Simulation summary

SiH3(NMe2) adsorbed on fluorinated rutile SnO2(110), with 4.7 terminal F and 4.7 bridging F per nm², coverage 0.78 per nm², intact by r2SCAN+rVV10 (remark: the gap nearly closes, so it's sensitive to the cell and method; at best metastable, as a reacted form is lower in r2SCAN+rVV10) -> shortest nonbonded Si···F distance between adsorbate Si and surface F 2.95 Å, largest adsorption-induced change in Si-N bond length 0.061 Å, largest adsorption-induced change in Si-H bond length -0.028 Å, largest adsorption-induced change in C-N bond length -0.015 Å